First-principles data

CsCaI3 (Cmcm) was studied in LAK, where its electron effective mass m* equals 0.63 mₑ. Within r²SCAN+D3(BJ), ordered Na2Se0.5S0.5 (Pmmn, orthorhombic) (2 + 2 superlattice) is found to have an electron effective mass m* of 0.28 mₑ. Na2Li2CaP2 (R-3m, rhombohedral) was studied in HSE06, where its electron effective mass m* equals 0.43 mₑ. Within r2SCAN, LiHfPtGa (F-43m, cubic) (remark: doubtful: two programs disagree under PBEsol) is found to have an electron effective mass m* of 1.73 mₑ. Within WC, CdHfN2 (I4_1/amd, tetragonal) is found to have an electron effective mass m* of 0.20 mₑ. ordered MgS0.25Te0.75 (R3m, rhombohedral) was studied in LDA, where its electron effective mass m* equals 0.21 mₑ. Within r²SCAN+D4, NaO2Cl (Cmcm, orthorhombic) is found to have an electron effective mass m* of 1.20 mₑ. Within rev-vdW-DF2, Rb2Ag2ThS4 (C2/m) is found to have an electron effective mass m* of 0.41 mₑ. Within r2SCAN, Ca2CuInS4 (I-42m, tetragonal) is found to have an electron effective mass m* of 0.26 mₑ. Within PBEsol, Rb4H2O2BrCl (Pm) is found to have an electron effective mass m* of 0.40 mₑ. Be2CdSe3 (Cc) was studied in r2SCAN, where its electron effective mass m* equals 0.22 mₑ. Al3GaSnSb2Te (Cm, monoclinic) was studied in PBEsol, where its electron effective mass m* equals 0.14 mₑ. In3Al2PAs4 (R3m, rhombohedral) was studied in WC, where its electron effective mass m* equals 0.05 mₑ. Within mBJ, Zn2SiGePAs3 (P1) (remark: doubtful) is found to have an electron effective mass m* of 0.22 mₑ. Mg2PdO4 (Cmmm, orthorhombic) was studied in r2SCAN (remark: doubtful), where its electron effective mass m* equals 0.74 mₑ. Within r2SCAN, Na2LiNb3O6 (Cm, monoclinic) (remark: doubtful) is found to have an electron effective mass m* of 1.31 mₑ. Within r2SCAN, SrNiO3 (P63mc) is found to have an electron effective mass m* of 1.59 mₑ. Sr4P2HBr (R-3m, rhombohedral) was studied in r2SCAN, where its electron effective mass m* equals 0.71 mₑ. RbSnAs (R3m, rhombohedral) was studied in r2SCAN, where its electron effective mass m* equals 0.10 mₑ. Within r²SCAN+rVV10, Sc4GeO8 (C2/m) (remark: doubtful) is found to have an electron effective mass m* of 0.93 mₑ. BaSr2Bi2 (P-3m1, trigonal) was studied in r2SCAN (remark: doubtful: two programs disagree under PBEsol), where its electron effective mass m* equals 0.14 mₑ. K2SrI4 (C2/m, monoclinic) was studied in r2SCAN (remark: doubtful), where its electron effective mass m* equals 0.66 mₑ. Within r2SCAN, Rb2K2BeP2 (R3m) is found to have an electron effective mass m* of 0.32 mₑ. Be2CdZn3Te6 (P3m1, trigonal) was studied in r2SCAN, where its electron effective mass m* equals 0.15 mₑ.